Computed values

Within DFT-r2SCAN, the Ge5 Nb19(101) surface (Pmmm) is found to have a surface energy of 2.18 J/m².

Within DFT-r2SCAN, the Co2 Fe4 Se5 Te1(10-13) surface (P-6m2) is found to have a surface energy of 0.41 J/m².

Within r2SCAN+rVV10, the (210) surface of SiO(SeO3) (Pna21) (remark: may be polar) is found to have a surface energy of 0.68 J/m².

Within r2SCAN+rVV10, the wurtzite magnesium telluride(21-30) surface is found to have a surface energy of 0.44 J/m².

Within r2SCAN+rVV10, the (20-3) surface of α-CF4 (C2/c) is found to have a surface energy of 0.10 J/m².

The (20-21) surface of ZnTi3N2 (P63/mmc) was studied in DFT-r2SCAN, where its surface energy equals 1.85 J/m².

The (0001) surface of Mn5Si3-type Zr5Si3 (P63/mcm) was studied in DFT-r2SCAN, where its surface energy equals 1.88 J/m².

Within DFT-r2SCAN, the (10-12) surface of Mn3Ni2Cu (P-3m1) is found to have a surface energy of 1.78 J/m².

the B4 Co6 Cu1 Ni1(11-1) surface (Pm) was studied in DFT-r2SCAN, where its surface energy equals 2.70 J/m².

The (10-10) surface of HgCdTe2 (P3m1) was studied in DFT-r2SCAN, where its surface energy equals 0.17 J/m².

the Ag1 Te1 Tl1(301) surface (Pnma) was studied in r2SCAN+rVV10 (remark: perhaps lowered by a distortion), where its surface energy equals 0.42 J/m².

Within DFT-r2SCAN, the Cu3 Ge2 P6 Si3(110) surface (I-43m) is found to have a surface energy of 1.03 J/m².

the Al1 Fe1 K2 Mn4 O12(132) surface (C2/m) was studied in r2SCAN+U, where its surface energy equals 0.91 J/m².

Within DFT-r2SCAN, the (0001) surface of Zr6RuSi2 (P-62m) is found to have a surface energy of 1.83 J/m².

Within DFT-r2SCAN, the Os1 Si7(12-32) surface (R-3) is found to have a surface energy of 1.29 J/m².

Within DFT-r2SCAN, the Bi3 Cl1 S4(30-1) surface (P21/m) is found to have a surface energy of 0.20 J/m².

the Al2 As1 Ge1 K1(101) surface (P21/c) was studied in r2SCAN+rVV10, where its surface energy equals 0.62 J/m².

Within DFT-r2SCAN, the F1 Si1 Y1(001) surface (P4/nmm) is found to have a surface energy of 0.67 J/m².

Within DFT-r2SCAN, the (0001) surface of Li3YAs2 (P-3m1) (remark: may be polar) is found to have a surface energy of 0.86 J/m².

Within DFT-r2SCAN, the Ge3 P4(100) surface (I-42m) is found to have a surface energy of 0.67 J/m².

The (111) surface of ZrCr2 (I41/amd) was studied in DFT-r2SCAN, where its surface energy equals 2.06 J/m².

Within DFT-r2SCAN, the tetragonal tin monophosphide(110) surface is found to have a surface energy of 0.50 J/m².

Within r2SCAN+rVV10, the Ca4 S1 Sb2(100) surface (I-42d) (same orientation, cut at a different position) (remark: may be polar) is found to have a surface energy of 1.02 J/m².

Within DFT-r2SCAN, the (10-13) surface of Ti4GeN3 (P63/mmc) is found to have a surface energy of 1.97 J/m².

The (01-11) surface of Ca2Mg2Cu6Zn9 (R-3m) was studied in DFT-r2SCAN, where its surface energy equals 1.10 J/m².

the LCO(001) surface (Pnma) (spin-unpolarized) was studied in DFT-r2SCAN, where its surface energy equals 1.89 J/m².

Within DFT-r2SCAN, the Lu2 O6 W1(100) surface (P2/c) is found to have a surface energy of 1.26 J/m².

the Ga1 Mn1 S4 Sc1(100) surface (Pnma) was studied in DFT-r2SCAN, where its surface energy equals 0.37 J/m².

the O6 Sc10 Se9(13-1) surface (C2/m) was studied in r2SCAN+rVV10, where its surface energy equals 0.87 J/m².

Within DFT-r2SCAN, the Ir2 Pt1 Sb3 Ta1 Y2(116) surface (I-4m2) is found to have a surface energy of 1.49 J/m².

Within DFT-r2SCAN, the Ba2 Ca2 Ge2 N6 Sr1(001) surface (C2/c) is found to have a surface energy of 0.91 J/m².

the H1 Mo4 N3(0001) surface (P63/mmc) was studied in DFT-PBEsol, where its surface energy equals 2.67 J/m².